[r2SCAN] AuGeLa (P-6m2): states at Fermi level with spin-orbit coupling = 0.61 per eV per atom
[r2SCAN] Au₄Zr₃ (I4/mmm): states at Fermi level with spin-orbit coupling = 0.42 per eV per atom
[r2SCAN] V4WRu3 (Pmmm): states at Fermi level with spin-orbit coupling = 0.92 per eV per atom, cohesive energy with spin-orbit coupling = 5.84 eV/atom
[r2SCAN] Cr₂Ir₃Zn (P4/mmm): states at Fermi level with spin-orbit coupling = 0.76 per eV per atom, cohesive energy with spin-orbit coupling = 4.85 eV/atom
[r2SCAN] BaGa₂SnZn (Imm2): states at Fermi level with spin-orbit coupling = 0.25 per eV per atom
[r2SCAN] CrPd₁₂Sb₃ (P4/mmm): states at Fermi level with spin-orbit coupling = 0.31 per eV per atom
[r2SCAN] Er3Os4Ge13 (Pm-3n): states at Fermi level with spin-orbit coupling = 0.34 per eV per atom
[r2SCAN] AsNi₂PdTe (P2₁/m): states at Fermi level with spin-orbit coupling = 0.57 per eV per atom
[r2SCAN] Al₃Hf₂Sc₃ (Immm): states at Fermi level with spin-orbit coupling = 0.55 per eV per atom, cohesive energy with spin-orbit coupling = 4.68 eV/atom
[r2SCAN] PtAu (R-3m): states at Fermi level with spin-orbit coupling = 0.51 per eV per atom
[r2SCAN] Fe5CoIr6 (C2/m): states at Fermi level with spin-orbit coupling = 0.59 per eV per atom, cohesive energy with spin-orbit coupling = 5.64 eV/atom
[r2SCAN] CoHf₂Rh (P4/mmm): states at Fermi level with spin-orbit coupling = 0.60 per eV per atom, cohesive energy with spin-orbit coupling = 6.14 eV/atom
[r2SCAN] As₂Ni₂PaTh (P-3m1): states at Fermi level with spin-orbit coupling = 0.74 per eV per atom
[r2SCAN] Al₂Au₆Zr (P-3m1): states at Fermi level with spin-orbit coupling = 0.42 per eV per atom
[r2SCAN] Ca4Au3Sn (Pmm2): states at Fermi level with spin-orbit coupling = 0.49 per eV per atom
[r2SCAN] Pd2Pt2Cu3 (C2/m): states at Fermi level with spin-orbit coupling = 0.87 per eV per atom
[r2SCAN] NSc₂SnTi (P4/mmm): states at Fermi level with spin-orbit coupling = 0.44 per eV per atom
[r2SCAN] HNpPPt (P3m1): states at Fermi level with spin-orbit coupling = 0.36 per eV per atom
[r²SCAN+U] PbNi2ScO6 (R3): states at Fermi level with spin-orbit coupling = 0.18 per eV per atom
[r2SCAN] Ca₄Pt₂Sr (P2₁/m): states at Fermi level with spin-orbit coupling = 0.43 per eV per atom
[r2SCAN] AuLa₆Zn (I4/mmm): states at Fermi level with spin-orbit coupling = 0.82 per eV per atom
[r2SCAN] VRhPt4 (Cmc21): states at Fermi level with spin-orbit coupling = 0.84 per eV per atom, cohesive energy with spin-orbit coupling = 5.45 eV/atom
[r2SCAN] CeN₃Np (Pnma): states at Fermi level with spin-orbit coupling = 0.58 per eV per atom
[r²SCAN+rVV10] Ba₃HfP₃ (P2₁/c): states at Fermi level with spin-orbit coupling = 0.26 per eV per atom